Computed values

## alpha-cristobalite SiO₂ (101) surface carrying 4.9 × 10¹⁴ single silanols/cm², band of the O-H stretch of OH bonded to In (2 modes per cell) at the reacting site before the step In-O-H* + HfCl4 → In-O-HfCl3* + HCl (earlier: InMe3 binds at O-H and loses Me as CH4, then H2O replaces the grafted group's Me with OH, releasing CH4 (twice)), 1.6 nm² cell
PBEsol results
remark: such values missed their lab check in r2SCAN+rVV10
mean harmonic wavenumber weighted by IR intensity: 3704 cm⁻¹